r2SCAN meta-GGA run on Rh2Ni [Immm] finished: shear modulus = 115 GPa, elastic modulus = 296 GPa
r2SCAN meta-GGA run on Ga2RhNiTh [P4/nmm] finished: shear modulus = 47 GPa, elastic modulus = 127 GPa
r2SCAN+rVV10 run on Ir4Ba3Ge16 [I4/mmm] finished: shear modulus = 31 GPa, elastic modulus = 83 GPa
r2SCAN meta-GGA run on Ti4SiB6 [P-6m2] finished: shear modulus = 209 GPa, elastic modulus = 477 GPa